1. wurtzite zinc oxide [P6₃mc], Al_Zn-Hᵢ complex: DFT-HSE06 pair binding energy for p-type limit, EF = Ev (isolated defects minus complex) -0.53 eV, pair binding energy for EF = Ev + Eg/2 (isolated defects minus complex) -0.53 eV, pair binding energy for n-type limit, EF = Ec (isolated defects minus complex) -0.53 eV, pair binding energy for neutral pair from neutral constituents (isolated defects minus complex) -0.53 eV
2. Au₂Ga₂MgSr (0001) [P3̄m1], half a plane of Sr termination above Ga: DFT-r2SCAN average surface stress (fxx + fyy)/2 (positive in tension) 0.0 N/m
3. 2H-tungsten diselenide [P6₃/mmc], W_Se, Δμ at the growth limit of lowest defect ΔHf: r2SCAN+rVV10 with HSE06 band edges (remark: further charges may be stable) formation energy (EF = Eg/2) 5.21 eV
4. HgZnTe (Hg content 88.6%) [F4̄3m], random alloy: DFT-HSE06 calculated band gap with SOC 0.00 eV, calculated band gap bowing parameter 0.23 eV
5. Ba₃Bi₄O₁₂ (3 1 0) [Im3̄m], 2 O termination above O and, on the other side, 2 O termination above Ba₂Bi₂O₂: DFT-r2SCAN mean surface excess energy per unit area 0.80 J/m2, isotropic part of the mean tensile surface stress 0.8 N/m
6. C₇H₈MnN₄O₃ [P1̄]: DFT-HSE06 calculated band gap of the monolayer 3.41 eV
7. N₆Sc₅Y (1 3 1) [C2/m], N6Sc5Y termination above N6Sc5Y: DFT-r2SCAN surface energy 1.26 J/m2
8. lithium aluminum nitride [Ia3̄], Nᵢ: DD-RSH-CAM trap level Et − Ev (-/3-) 5.12 eV, trap depth Ec − Et (-/3-) 0.04 eV
9. Lu₂O₆W [P2₁2₁2₁], Mg_Lu, Wyckoff site 4a, x = 0.01, y = 0.1, z = 0.47: r2SCAN with HSE06 band edges number of singly occupied orbitals in the +1 charge state 0.00, number of singly occupied orbitals in the 0 charge state 1, number of singly occupied orbitals in the -1 charge state 0.00
10. Nb₃Se₄ [P6₃/m], dilute Mg solute: DFT-r2SCAN (remark: it replaces Nb) enthalpy of solution at saturation 0.98 eV, change in volume on solute incorporation 9.0 Å³ per solute atom
11. Fe₆Ge₄Sc (101̄1) [R3̄m], FeGe termination above Ge: DFT-r2SCAN work function φ 4.58 eV
12. In₂Mg₄N (1 0 1) [I4₁/amd], In termination above Mg, In and Mg: DFT-r2SCAN average surface stress (fxx + fyy)/2 (positive in tension) 1.2 N/m
13. Ge₇P₁₂Sr (112̄0) [R3̄], P termination above P and SrGe, from the bulk band edges: DFT-r2SCAN electron affinity χ 3.84 eV
14. skutterudite iridium triphosphide (3 1 0), P (out of 3 P) termination above 2 Ir, from the bulk band edges: DFT-r2SCAN electron affinity χ 3.96 eV
15. CaN₂Ti (1 0 0) [Pmmn], CaN2Ti termination above CaN2Ti: DFT-r2SCAN surface energy 1.33 J/m2
16. monoclinic gallium telluride [C2/m], N_Te, 4i site at (0.34, 0, 0.32), under the growth conditions most favorable for the defect: r2SCAN+rVV10 with HSE06 band edges formation energy (EF = Eg/2) 1.76 eV
17. anatase titanium dioxide, Al_Ti-N_O complex: DFT-HSE06 (remark: Al_Ti–N_O(+6) may not be converged; the host may rearrange around Al_Ti(+1); the host may rearrange around N_O(+7); N_O(+7) may not be converged) pair binding energy for Fermi level at the host's own trapped hole's level (isolated defects minus complex) 1.52 eV
18. MgO₃Zn₂ [Imm2], Zn_Mg, Δμ at the growth limit of lowest defect ΔHf: r2SCAN with HSE06 band edges (remark: Its formation energy is below zero at every Fermi level, so either the crystal takes up this defect in bulk, or a competing phase that would limit it isn't listed) formation energy (EF = Eg/2) -0.13 eV
19. BiS₃Sc [P2₁/m], Sᵢ, Δμ at the growth limit of lowest defect ΔHf: r2SCAN+rVV10 with HSE06 band edges (remark: further charges may be stable) formation energy (EF = Eg/2) 0.75 eV
20. GdOSn (1 0 0) [P4/nmm], half a plane of GdOSn termination above GdOSn: DFT-r2SCAN average surface stress (fxx + fyy)/2 (positive in tension) -0.3 N/m
21. AlGa₃O₆ [P1̄], V_Al, Δμ at the growth limit of lowest defect ΔHf: r2SCAN with HSE06 band edges formation energy (EF = Eg/2) 5.08 eV
22. MgTi2O2(PO4)2 [P21/c], Mg vacancy: DFT-HSE06 trap level Et − Ev (4+/3+) 0.64 eV, trap depth Ec − Et (4+/3+) 4.42 eV, trap level Et − Ev (3+/2+) 0.76 eV, trap depth Ec − Et (3+/2+) 4.30 eV, trap level Et − Ev (2+/+) 0.89 eV, trap depth Ec − Et (2+/+) 4.17 eV
23. AgIn₅Se₈ [P4̄2m], V_Ag, Δμ at the growth limit of lowest defect ΔHf: r2SCAN+rVV10 with HSE06 band edges (remark: further charges may be stable) formation energy (EF = Eg/2) 0.78 eV
24. La2Zr2O7 [Fd-3m], La on Zr's site: r2SCAN with HSE06 band edges spectral width of the emission at room temperature (e⁻ capture, initial q = 0) 0.69 eV
25. 2H-molybdenum disulfide [P6₃/mmc], Cl_S-Re_Mo complex: DFT-HSE06 (remark: the donor level of Re_Mo is probably too deep) pair binding energy for Cl_S⁺ + Re_Mo⁺ → (Cl_S-Re_Mo)²⁺ (isolated defects minus complex) -0.72 eV, pair binding energy for Cl_S⁰ + Re_Mo⁺ → (Cl_S-Re_Mo)⁺ (isolated defects minus complex) 0.07 eV, pair binding energy for Cl_S⁰ + Re_Mo⁰ → (Cl_S-Re_Mo)⁰ (isolated defects minus complex) 0.49 eV
26. Ag2W2O7 [P-1], Cd on Ag's site, site 2i at 0.22 0.21 0.25, in equilibrium with the phases into which the crystal would decompose: r2SCAN with HSE06 band edges formation energy (EF = Eg/2) 1.03 eV
27. Zn2Ge2AsP3 [C2], Zn vacancy, in the growth that favours it most: r2SCAN with HSE06 band edges (remark: further charges may be stable) formation energy (EF = Eg/2) 1.48 eV
28. GeMgSr [Pnma]: r2SCAN with HSE06 band edges p-type Fermi-level pinning energy relative to the valence band maximum -0.98 eV, n-type Fermi-level limit below the conduction band edge -0.48 eV
29. MgO₂Zn [R3̄m], V_Mg, Δμ at the growth limit of lowest defect ΔHf: r2SCAN with HSE06 band edges formation energy (EF = Eg/2) 1.26 eV
30. Mg₂O₈Ti₃ (3 1 1̄) [C2/m], O termination above O and TiO: DFT-r2SCAN average surface stress (fxx + fyy)/2 (positive in tension) 1.6 N/m
31. BaMg₂Sb₂ [P3̄m1], Mg_Ba, Δμ at the growth limit of lowest defect ΔHf: r2SCAN+rVV10 with HSE06 band edges E_f(q = +2, EF = E_VBM) 1.30 eV, E_f(q = 0, EF = E_VBM) 0.64 eV
32. alpha-SnO [P4/nmm], Na on Sn's site next to a vacancy of Sn: DFT-HSE06 (remark: shallow levels aren't counted) lowest-energy charge state throughout the bandgap -3 e